First-principles data

B2NP [No. 187], at p = 3 GPa by DFT-LDA => directionally averaged hole effective mass (harmonic mean) 0.070 m_e
Pt2SnTiS8 [No. 12] by PW91 => directionally averaged hole effective mass (harmonic mean) 0.872 m_e
ordered W0.75Mo0.25O3 [No. 107], +2.4% equibiaxial strain in (001) by r²SCAN+rVV10 (remark: doubtful) => directionally averaged hole effective mass (harmonic mean) 1.741 m_e
SnSiO4 [P21] by LAK (remark: doubtful) => directionally averaged hole effective mass (harmonic mean) 5.545 m_e
ScGe2SbTe5 [No. 156], +1.5% equibiaxial strain in (0001) by rev-vdW-DF2 => directionally averaged hole effective mass (harmonic mean) 0.127 m_e, E(ε) − E(0) 3.129 meV per atom, average in-plane stress (σxx + σyy)/2 (tensile > 0) 1.152 GPa
ZrHf2Pb3O9 [No. 123] by r2SCAN meta-GGA (remark: doubtful) => directionally averaged hole effective mass (harmonic mean) 1.676 m_e
o-HfO2 [No. 29] by AM05 => directionally averaged hole effective mass (harmonic mean) 1.917 m_e
Sb2Se2Te [No. 166], (0001) biaxial strain, ε∥ = +3%, ε⊥ = 0 by PBE+D3(BJ) (remark: doubtful: the gap is so narrow that the bands may be inverted) => directionally averaged hole effective mass (harmonic mean) 0.145 m_e
ordered Sc0.375In0.25Al0.375N [No. 12], shear strain of +2.25% between the [100] and [010] directions by DFT (PBEsol) (remark: doubtful: the differences between the cells may be largely numerical noise or rounding) => directionally averaged hole effective mass (harmonic mean) 0.503 m_e
In3Sc2YN6 [No. 8], -2.4% equibiaxial strain in (001) by DFT (PBE) (remark: doubtful) => directionally averaged hole effective mass (harmonic mean) 0.505 m_e
Zr2Si3O10 [No. 5] by r2SCAN meta-GGA (remark: doubtful) => directionally averaged hole effective mass (harmonic mean) 2.873 m_e
ordered InTe0.375Se0.375S0.25 [No. 6] by r²SCAN+D3(BJ) => directionally averaged hole effective mass (harmonic mean) 0.229 m_e